Simulation summary

ZrMo3C2N2(010) surface [C2/m, no. 12], film thickness 5.9 Å | PET-OMat-S (machine-learned potential) | surface energy 1.88 J/m²
V8Au [I4/mmm], (100) surface, 17.7 Å film | hybrid DFT (HSE06) (remark: doubtful: it includes the strain energy of another functional's geometry) | surface energy 2.96 J/m²
MoCo5(10-10) surface [P-62m, no. 189], film thickness 3.8 Å | DFT (LDA) (remark: doubtful: it includes the strain energy of another functional's geometry) | surface energy 3.79 J/m²
YZrZn2 [P4/mmm], (110) surface, 7.2 Å film | HISS (remark: doubtful: it includes the strain energy of another functional's geometry) | surface energy 1.44 J/m²